Computed values

Calculations on CrF4 (C2/c) with r²SCAN+U+rVV10 yield a Cr–F nearest-neighbor distance of 1.70 Å.
Calculations on strontium at the cesium position (Sr_Cs) in cesium magnesium hydride CsMgH3 (R-3m, no. 166) (direct coordinates 0 0 0.21, Wyckoff symbol 6c) with r²SCAN with HSE06 band edges (remark: further charges may be stable) yield a number of unpaired electrons in the +1 charge state of 0.00 and a number of unpaired electrons in the 0 charge state of 1.
With r²SCAN+rVV10 with HSE06 band edges, we obtain for a palladium self-interstitial (Pd_i) in palladium selenite (PdSeO3) (P21/m, no. 11) (μi fixed by the host's decomposition phases) a defect formation energy at mid-gap of 1.77 eV.
With r²SCAN+rVV10, we obtain for the (041) face of zirconium pentatelluride (ZrTe5) (Cmcm, no. 63) (outermost layer Te (out of 3 Te), subsurface Te, Zr, Te, 3 Te, 2 Te (out of 3 Te) and Te) an E_vac − EF of 4.75 eV.
With HSE06, we obtain for In on Sn's site next to Y on Sn's site in α-SnO (P4/nmm) a binding energy of the complex for In_Sn^1- + Y_Sn^1+ → (In_Sn-Y_Sn)^0 (> 0 is attractive) of 0.42 eV.
With r²SCAN with HSE06 band edges, we obtain for C on O's site in BaMo3O10 (P21/c) (site 4e at 0.37 0.12 0.11) a zero-phonon line (ZPL) for hole capture at q = -2 of 2.79 eV, a Franck-Condon shift dFC for capture of a hole by a center of charge -2 of 0.88 eV, a mean phonon energy of the q → q + 1 hole-capture transition with q = -2 of 61 meV, a Huang–Rhys factor (lower bound) for hole capture in the -2 charge state of 14.5, a classical energy barrier for hole capture by multiphonon emission at charge -2 of 1.04 eV and a vertical emission energy for radiative hole capture by the -2 state of 1.91 eV.
With r²SCAN+rVV10, we obtain for a (001)-oriented HgTlAsS3 surface (Cmce, no. 64) (outermost layer Tl, subsurface AsS2, from the bulk band edges) a valence band maximum below the vacuum level of 4.78 eV.
With RPA+ on r²SCAN's orbitals, we obtain for diffusion of the Be_La-Vac_La complex in hexagonal lanthanum oxide (charge state -4) (remark: The guest and the vacancy have formal charges of one sign, so they may repel, and be kept together only by the definition; this method missed its lab check) a barrier height for (0 0 1) in-plane migration of 1.09 eV.
Calculations on the strontium–tungsten complex (Sr_Hf–W_Hf) in ordered Hf0.5Zr0.5O2 (Pc, no. 7) (ordered alloy) with r²SCAN (remark: the host may rearrange around Sr_Hf–W_Hf(+2)) yield a (2+/0) CTL above the VBM of 0.16 eV.
With r²SCAN with HSE06 band edges, we obtain for cobalt at the strontium position (Co_Sr) in Sr2CN2Cl2 (C2/m, no. 12) (remark: further charges may be stable) a (1+/0) CTL above the VBM of 0.74 eV, a (1+/0) CTL below the CBM of 4.72 eV, a (0/1-) CTL above the VBM of 3.23 eV, a (0/1-) CTL below the CBM of 2.23 eV, a (1-/2-) CTL above the VBM of 5.07 eV and a (1-/2-) CTL below the CBM of 0.39 eV.
With r²SCAN, we obtain for the (100) surface of Zn3Al5 (P4/mmm) (ending in Al (out of Zn2Al2) over 2 Al (out of ZnAl3), ZnAl2 (out of Zn2Al2) and ZnAl3) an E_vac − EF of 4.06 eV.
With CCSD(T) embedded in RPA+, we obtain for a neutral F vacancy in CsF (rock-salt, charge 0, unpaired electrons: 1) (remark: not checked against measurements) an E_f relative to half a free F2 molecule of 6.36 eV.
With r²SCAN+rVV10 with HSE06 band edges, we obtain for an oxygen self-interstitial (O_i) in Au2O7Se2 (Pba2, no. 32) (μi fixed by the host's decomposition phases) (remark: further charges may be stable) a defect formation energy at mid-gap of 1.15 eV.
With r²SCAN, we obtain for a neutral Ge vacancy in Fe2CoGe (F-43m) (Ge-rich) (remark: ends as Fe on Ge's site beside a vacancy of Fe) a formation enthalpy of 0.58 eV.
Calculations on an oxygen self-interstitial (O_i) in corundum-type Nb2Mg4O9 with HSE06 yield a (3+/2+) CTL above the VBM of 0.15 eV, a (3+/2+) CTL below the CBM of 5.12 eV, a (2+/1+) CTL above the VBM of 0.52 eV, a (2+/1+) CTL below the CBM of 4.75 eV, a (1+/0) CTL above the VBM of 1.01 eV and a (1+/0) CTL below the CBM of 4.26 eV.
Calculations on the (001) face of copper(II) thiocyanate (Cu(SCN)2) (P-1, no. 2) (outermost layer S, subsurface C) with r²SCAN+rVV10 yield an isotropic surface stress f (tensile positive) of 0.0 N/m.
With r²SCAN, we obtain for the nitrogen–zirconium complex (N_O–Zr_Sc) in cubic scandium oxide (Ia-3, no. 206) a lowest calculated energy vs. the NN pair (charge 0, separation 4.65 Å) of 0.40 eV and a lowest calculated energy vs. the NN pair (charge 0, separation 4.8 Å) of 0.38 eV.
With HSE06, we obtain for interstitial Ge in SnGeS3 (P21/c) (remark: further charges may be stable) a (2+/0) CTL above the VBM of 1.28 eV and a (2+/0) CTL below the CBM of 0.89 eV.
Calculations on the (10-14) surface of Na2Ta4O11 (R-3c) (ending in O over Na, from the bulk band edges) with r²SCAN yield a valence band maximum below the vacuum level of 7.61 eV.
With r²SCAN, we obtain for the (100) face of barium hafnium oxide Ba4Hf3O10 (I4/mmm, no. 139) (outermost layer Ba4Hf3O10, subsurface Ba4Hf3O10, from the bulk band edges) an electron affinity of 0.51 eV.
With r²SCAN with HSE06 band edges, we obtain for phosphorus at the selenium position (P_Se) in iron diselenide (FeSe2) (Pa-3, no. 205) (defect formation energy minimized over growth conditions) a formation energy in the 0 charge state with the Fermi level at the valence band maximum of 0.64 eV and a formation energy in the -1 charge state with the Fermi level at the valence band maximum of 2.13 eV.
Calculations on the (001) face of potassium neodymium copper sulfide KNd2CuS4 (Cmcm, no. 63) (outermost layer S, subsurface Nd, from the bulk band edges) with r²SCAN (remark: 4f levels left out) yield an electron affinity of 4.06 eV.
Calculations on the (110) face of zirconium titanium indium nitride Zr2TiInN (P4/mmm, no. 123) (outermost layer 2 Zr, subsurface TiInN) with r²SCAN yield an E_vac − EF of 3.38 eV.
Calculations on the (110) face of niobium iron phosphide Nb4FeP (P4/mcc, no. 124) (outermost layer half a layer of Nb, subsurface Nb) with r²SCAN yield a vertical relaxation of surface niobium (negative towards the centre of the slab) of -0.35 Å.